Formula	Symmetry	System	Functional	Remark	Result
Ta2C	P-3m1	vacancy-mediated Sc diffusion, on Ta's site, paired with a vacancy of Ta	r²SCAN	this method missed its lab check	extrinsic diffusion activation energy (fixed vacancy concentration) 3.22 eV
reaction Al(C2H5)2(Cp)* → Al(C2H5)2* + (Cp)* on Al/Sc-terminated Al3Sc(111)	-	-	harmonic transition-state theory on optB88-vdW//rev-vdW-DF2	the same calculation in rev-vdW-DF2 missed its lab check on barriers; an adsorbate's ring lies on the surface, and has nearly left its metal	log10 k_fwd (s⁻¹) at 200 °C 12.4; log10 k_fwd (s⁻¹) at 300 °C 12.6; log10 k_fwd (s⁻¹) at 400 °C 12.8
uncovered Pt(111) surface	-	reaction H2O → OH* + H* (dissociative adsorption), 1.07 nm² cell	rev-vdW-DF2//r²SCAN+rVV10	not checked against measurements; its electronic state is in doubt	adsorption energy before reaction (negative if bound) -0.37 eV; reaction energy ΔE, separated reactants → product 0.36 eV; reaction energy relative to the separated reactants, product at the best site found 0.32 eV
gas-phase dissociation YCp2H⁻ → YCpH⁻ + Cp	-	-	ωB97M-V//ωB97X-D3(BJ)	not checked against measurements	0 K dissociation energy 4.22 eV
a-Al2O3/a-InGa3Zn2O8 stack	-	Al atom (bonded to 5 O at 1.80 to 1.90 Å; bonded to the added O; 2.7 Å into the amorphous Al2O3 from the interface) at interstitial O (charge -2; 2.8 Å into the amorphous Al2O3 from the interface) in a stack	PBEsol ΔSCF on HSE06 geometries	atoms' shifts narrowly missed their lab check; one small model of the interface; includes a wider rearrangement of the stack; the frozen core made Al's shifts 12% off in test molecules	Al 2p CLS vs. the same atom with the defect absent -1.45 eV; Al 2p chemical shift due to initial-state effects, relative to the same atom in the defect-free system -1.38 eV; contribution of final-state screening to the aluminum 2p XPS shift compared with the same atom without the defect -0.07 eV
amorphous In-Ga-Zn oxide (In:Ga:Zn = 4:1:1)	-	O atom (bonded to 2 In, 1 Ga and 1 Zn; 3.08 Å from the defect) at an O vacancy with one H 3.7 Å away (charge -1; as H on metal; the missing O was bonded to 4 In; the metals nearest to the vacant site are Ga at 1.7 Å, In at 1.7 Å, In at 1.8 Å, In at 3.2 Å and Zn at 3.6 Å)	HSE06 on r²SCAN geometries	such values missed their lab check; a learned potential made the glass; it may ionize in a larger cell; metals trap two of the electrons, and in HSE06 such forms are almost never as stable as charge +1; the sign means little, as η is near 1	¹⁷O NMR quadrupolar coupling parameter C_Q 1.31 MHz
reaction Al(CH3)3* → Al(CH3)2* + CH3* on the Al/Ni termination of NiAl(110) precovered by acac at 2.4 per nm²	-	1.64 nm² cell, acac: acetylacetonate	RPBE//rev-vdW-DF2	-	Ea,rev (from separately adsorbed products) 0.93 eV
Pbca-ZrO2 (antipolar orthorhombic polymorph)	-	clamped to the polar phase's (101) plane at 0% biaxial strain, in its own lowest orientation	r²SCAN+rVV10	not checked against measurements	shortest edge length of the pseudo-cubic unit cell 5.061 Å; intermediate pseudocubic lattice parameter 5.080 Å; largest pseudocubic lattice parameter 5.254 Å
gaseous Si(OH)(OtBu)2	-	name: bis(tert-butoxo)(hydroxo)silicon	binary-encounter-Bethe (BEB) theory on G0W0 levels//ωB97X-D3(BJ)	this method missed its lab check	total electron-impact ionization cross section at the peak 31.7 Å²
bare RuAl(110)	-	ordered monolayer of the alkyne C14H26 (R-C≡CH → RCC* + ½ H2, R = dodecyl)	BEEF-vdW on rev-vdW-DF2 geometries	this kind of calculation missed its lab check; r2SCAN+rVV10's magnetism here may be an artefact	most stable coverage by energy per molecule (among 3.19, 3.99 and 5.32) 3.99 molecules/nm²
Ru(10-10) with 1.1 F per nm² on its terrace	-	etch step *RuF3 + *F → RuF4(g) (the Ru is an adatom, and takes F from the terrace), 0.92 nm² cell	RPBE//r²SCAN+rVV10	not checked against measurements; a higher saddle may lie on the way; its electronic state is in doubt; r2SCAN+rVV10's magnetism here may be an artefact; the open-shell product is less sure	overall activation energy with desorption included, taken as the largest climb from any state to a later one 3.74 eV
elementary step CH3CH(CH3)O* → CH3CH(CH2)O* + H* at the Si/Ti-terminated (0001) surface of Ti5Si3	-	-	rev-vdW-DF2	the program warned about an electronic state; further bonds break past the saddle	carbon-hydrogen distance in the activated complex (bond being broken) 1.68 Å; magnitude of the TS imaginary frequency with the slab atoms held fixed 666 cm⁻¹; net QTAIM charge on the adsorbate in the transition state -1.30 e; ΔZPE‡ (forward) -0.17 eV
beta-Ga2O3	-	In(Ga)-Be(Ga), charge +1, spin 1, on the Ga site with 4 O at a mean 1.84 Å and the Ga site with 6 O at a mean 2.00 Å, about C1 symmetry, nucleus: O with 3 Ga at 1.87 to 2.00 Å, 4.55 Å from the atom with the most spin	HSE	-	principal component of A(¹⁷O) with the smallest absolute value -6.11 MHz; oxygen-17 hyperfine interaction tensor eigenvalue with the middle absolute value -6.19 MHz; ¹⁷O principal hyperfine coupling constant (largest in magnitude) -64.7 MHz; core-polarization contribution to the ¹⁷O isotropic hyperfine coupling constant 16.6 MHz
MgZn7Se8	F-43m	Ge(Se), an ordered alloy, on the 16e site with 4 Zn neighbours at a mean 2.47 Å	HSE	a charge may not be stable; the host's gap may be too narrow	trap level Et − Ev (+2/+1) 0.61 eV; trap depth Ec − Et (+2/+1) 1.89 eV; trap level Et − Ev (+1/0) 0.76 eV; trap depth Ec − Et (+1/0) 1.73 eV
reaction MoCp(CO)2(NO)* → MoCp(CO)2* + NO* on Mo(110) precovered with 11.4 O per nm²	-	1.75 nm² cell	harmonic transition-state theory on RPBE//rev-vdW-DF2	the layer has a lower arrangement that the search missed; the layer rearranges into a higher form than its reference, and a lower one may exist; may be too fast, as any rise to the separated fragments isn't counted	log10 of the probability of reaction per impinging gas molecule at 300 °C, provided the layer does not block it -13.3
amorphous InGaZnO4 (a-InGaZnO4)	-	Zn atom (bonded to 4 O; 3.92 Å from the defect) at an O vacancy (charge +2; the missing O was bonded to 1 In, 1 Ga and 2 Zn; nearest metals Zn at 2.2 Å, Zn at 2.4 Å, Ga at 2.5 Å, In at 2.6 Å and Ga at 3.5 Å)	r²SCAN	not checked against measurements; a learned potential made the glass; without the cell's charged background, about 0.2 eV higher per unit of positive charge; with the core hole its sign may differ	initial-state Zn 1s core-level binding energy shift relative to the Zn average in the defect-free film 0.29 eV; initial-state zinc 1s core-electron binding energy minus that of the same atom without the defect -0.01 eV